Computed values

At the r2SCAN level, cubic BaMoO3 shows a formation energy of -2.6 eV per atom. As measured, BaMoO3 (Pm-3m) has a formation enthalpy of -289 kcal/mol (298 K).
According to r²SCAN+rVV10, monoclinic zinc aluminum chromium telluride Zn2Al4Cr3Te12 (C2/m) (remark: the magnetic order is undecided) has a largest atomic moment of 3.41 μB, a magnetisation of 0.19 T, a size of the spin polarisation at Fermi level of 100 % and a lead of parallel spins over the best other order of 2 meV per magnetic atom.
According to r2SCAN, cubic ordered Na0.75Li0.25F (Pm-3m) has a formation energy of -3.0 eV per atom.
According to r2SCAN, cubic Ni2Cu2Zn3Sn intermetallic (Pn-3m) has a density of 8.89 g/cm³, an energy above competing phases of 87 meV/atom, a cohesive energy of 3.18 eV/atom and a states at Fermi level of 0.34 per eV per atom.